First-principles data

Crystal & Symmetry & System & Method & Computed highest occupied to lowest unoccupied eigenvalue gap [eV] \\
\hline
palladinite (palladium oxide) & - & - & GAM & 0.000 \\
tetragonal In7P2As2Sb3 & I-4m2 & S_Sb (site 1 of 2), 1 out of 6 & vdW-DF2 & 0.000 \\